## MoSe2 (2H polytype, P63/mmc) containing 6.7×10²⁰ Tc atoms per cm³ on 4.17% of its Mo lattice sites, bulk layered crystal, periodic array of neutral dopants, at the undoped r2SCAN+rVV10 lattice, site symmetry mm2, no spin-orbit coupling
LAK on r2SCAN+rVV10 geometries results
remark: not checked against measurements; another form is close in energy, and other methods may prefer it; one dopant per cell can't show mixed charge states
number of delocalized host-band carriers per dopant atom: 0.00

## Zn2SnO4 (P4122) with Ce on 12.5% of the Sn sites (1.5×10²¹ cm⁻³), periodic array of neutral dopants, at the undoped r2SCAN lattice, no spin-orbit coupling
TASK on r2SCAN geometries results
remark: not checked against measurements
number of delocalized host-band carriers per dopant atom: 0.00

## heavily Se-doped In2O3 (Ia-3) with 2.08% substitution on the O sublattice (9.5×10²⁰ cm⁻³), periodic array of neutral dopants, at the undoped r2SCAN lattice, no spin-orbit coupling
TASK on r2SCAN geometries results
remark: not checked against measurements
number of delocalized host-band carriers per dopant atom: 0.00

## 2H-MoS2 (P63/mmc) with Zr on 4.17% of the Mo sites (7.7×10²⁰ cm⁻³), bulk layered crystal, periodic array of neutral dopants, at the undoped r2SCAN+rVV10 lattice, no spin-orbit coupling
HSE06 on r2SCAN+rVV10 geometries results
remark: not checked against measurements; one dopant per cell can't show mixed charge states
number of delocalized host-band carriers per dopant atom: 0.00

## SnO2 (P42/mnm) with V on 4.17% of the Sn sites (1.1×10²¹ cm⁻³), periodic array of neutral dopants, at the undoped r2SCAN lattice, no spin-orbit coupling
r2SCAN results
remark: not checked against measurements; one dopant per cell can't show mixed charge states
number of delocalized host-band carriers per dopant atom: 0.00

## rutile GeO2 (P42/mnm) with Hf on 6.25% of the Ge sites (2.2×10²¹ cm⁻³), periodic array of neutral dopants, at the undoped r2SCAN lattice, no spin-orbit coupling
r2SCAN results
remark: not checked against measurements
number of delocalized host-band carriers per dopant atom: 0.00

## Si-substituted diamond (Fd-3m, Si/(Si+C) = 1.56%, Si content 2.8×10²¹ cm⁻³), periodic array of neutral dopants, at the undoped r2SCAN lattice, no spin-orbit coupling
HSE06 on r2SCAN geometries results
remark: not checked against measurements
number of delocalized host-band carriers per dopant atom: 0.00
calculated Eg (undoped host): 5.295 eV

## beryllium-doped 4H-SiC (P6_3mc) containing 1.3×10²¹ cm⁻³ of substitutional Be_C (2.78% of that sublattice), periodic array of neutral dopants, site beside 4 Si (quasi-cubic), at the undoped r2SCAN lattice, site symmetry 3m, no spin-orbit coupling
LAK on r2SCAN geometries results
remark: not checked against measurements; another form is close in energy, and other methods may prefer it; one dopant per cell can't show mixed charge states
number of delocalized host-band carriers per dopant atom: 0.00

## InGaZnO4 (R3m) with Tl on 6.25% of the Ga sites (7.7×10²⁰ cm⁻³), crystal with Ga and Zn in separate layers, periodic array of neutral dopants, at the undoped r2SCAN lattice, no spin-orbit coupling
r2SCAN results
remark: not checked against measurements
number of delocalized host-band carriers per dopant atom: 0.00

## 4H-SiC (P63mc) with Ti on 2.78% of the Si sites (1.3×10²¹ cm⁻³), periodic array of neutral dopants, site beside 4 C (quasi-cubic), at the undoped r2SCAN lattice, site symmetry 3m, no spin-orbit coupling
LAK on r2SCAN geometries results
remark: not checked against measurements; another form is close in energy, and other methods may prefer it
number of delocalized host-band carriers per dopant atom: 0.00

## heavily Se-doped AlN (P6₃mc) at a doping level of 6.7×10²⁰ cm⁻³ (1.39% of N replaced), periodic array of neutral dopants, at the undoped r2SCAN lattice, site symmetry m, no spin-orbit coupling
TASK on r2SCAN geometries results
remark: not checked against measurements; one dopant per cell can't show mixed charge states
number of delocalized host-band carriers per dopant atom: 0.00

## titanium-doped GeO2 in the rutile (P42/mnm) structure (Ti on 4.17% of Ge sites, 1.5×10²¹ Ti atoms per cm³), periodic array of neutral dopants, at the undoped r2SCAN lattice, no spin-orbit coupling
LAK on r2SCAN geometries results
remark: not checked against measurements
number of delocalized host-band carriers per dopant atom: 0.00

## AlSb (F-43m) with O on 1.56% of the Sb sites (2.7×10²⁰ cm⁻³), periodic array of neutral dopants, at the undoped r2SCAN+rVV10 lattice, site symmetry 3m, no spin-orbit coupling
TASK on r2SCAN geometries results
remark: not checked against measurements; one dopant per cell can't show mixed charge states
number of delocalized host-band carriers per dopant atom: 0.00

## rhombohedral InGaZnO4 (R3m) with V substituting for 11.1% of the Ga (1.4×10²¹ dopants per cm³), crystal with Ga and Zn in separate layers, periodic array of neutral dopants, at the undoped r2SCAN lattice, site symmetry m, no spin-orbit coupling
TASK on r2SCAN geometries results
remark: not checked against measurements; another form is close in energy, and other methods may prefer it; one dopant per cell can't show mixed charge states
number of delocalized host-band carriers per dopant atom: 0.00

## rutile-phase GeO2 (space group P42/mnm) with 2.08% of the Ge atoms replaced by Mo (7.5×10²⁰ cm⁻³), periodic array of neutral dopants, at the undoped r2SCAN lattice, no spin-orbit coupling
TASK on r2SCAN geometries results
remark: not checked against measurements; one dopant per cell can't show mixed charge states
number of delocalized host-band carriers per dopant atom: 0.00

## cubic SrTiO3 (Pm-3m) doped with Sn on 6.25% of the Ti sites (1.0×10²¹ cm⁻³), periodic array of neutral dopants, at the undoped r2SCAN lattice, no spin-orbit coupling
r2SCAN results
remark: not checked against measurements; forms that distort the whole host were lower
number of delocalized host-band carriers per dopant atom: 0.00

## WSe2 (2H polytype, P63/mmc) containing 3.2×10²⁰ Re atoms per cm³ on 2% of its W lattice sites, bulk layered crystal, periodic array of neutral dopants, at the undoped r2SCAN+rVV10 lattice, site symmetry mm2, no spin-orbit coupling
TASK on r2SCAN+rVV10 geometries results
remark: not checked against measurements; another form is close in energy, and other methods may prefer it; one dopant per cell can't show mixed charge states
number of delocalized host-band carriers per dopant atom: 0.00

## Si3Ge (P-4m2) with C on 0.521% of the Si sites (1.9×10²⁰ cm⁻³), ordered alloy, periodic array of neutral dopants, site beside 4 Si, at the undoped r2SCAN lattice, site symmetry -42m, no spin-orbit coupling
TASK on r2SCAN geometries results
remark: not checked against measurements; another form is close in energy, and other methods may prefer it
number of delocalized host-band carriers per dopant atom: 0.00

## Bi-doped β-Ga2O3 (C2/m, 1.67% of Ga sites substituted, 6.3×10²⁰ cm⁻³), periodic array of neutral dopants, site beside 6 O, at the undoped r2SCAN lattice, no spin-orbit coupling
LAK on r2SCAN geometries results
remark: not checked against measurements; one dopant per cell can't show mixed charge states
number of delocalized host-band carriers per dopant atom: 0.00

## AlSb (F-43m) at a substitutional Sn doping level of 5.4×10²⁰ cm⁻³ (Al-site dopant fraction x = 3.12%), periodic array of neutral dopants, at the undoped r2SCAN+rVV10 lattice, no spin-orbit coupling
TASK on r2SCAN geometries results
remark: not checked against measurements; one dopant per cell can't show mixed charge states
number of delocalized host-band carriers per dopant atom: 0.00

## titanium-doped 4H-SiC (P6_3mc) containing 3.0×10²¹ cm⁻³ of substitutional Ti_Si (6.25% of that sublattice), periodic array of neutral dopants, site beside 4 C (quasi-cubic), at the undoped r2SCAN lattice, site symmetry 3m, no spin-orbit coupling
TASK on r2SCAN geometries results
remark: not checked against measurements; another form is close in energy, and other methods may prefer it
number of delocalized host-band carriers per dopant atom: 0.00

## InGaZnO4 (R3m) with As on 11.1% of the In sites (1.4×10²¹ cm⁻³), crystal with Ga and Zn in separate layers, periodic array of neutral dopants, at the undoped r2SCAN lattice, site symmetry m, no spin-orbit coupling
LAK on r2SCAN geometries results
remark: not checked against measurements; another form is close in energy, and other methods may prefer it; one dopant per cell can't show mixed charge states
number of delocalized host-band carriers per dopant atom: 0.00

## cubic BN (F-43m) doped with Cd on 3.12% of the B sites (2.7×10²¹ cm⁻³), periodic array of neutral dopants, at the undoped r2SCAN lattice, no spin-orbit coupling
r2SCAN results
remark: not checked against measurements; one dopant per cell can't show mixed charge states
number of delocalized host-band carriers per dopant atom: 0.00

## Zn2SnO4 (P4122) with Zr on 12.5% of the Sn sites (1.5×10²¹ cm⁻³), periodic array of neutral dopants, at the undoped r2SCAN lattice, no spin-orbit coupling
HSE06 on r2SCAN geometries results
remark: not checked against measurements
number of delocalized host-band carriers per dopant atom: 0.00
calculated Eg (undoped host): 3.226 eV
calculated bandgap from the top of the filled bands to the bottom of the empty bands in the doped cell, on the sampled k-mesh: 3.371 eV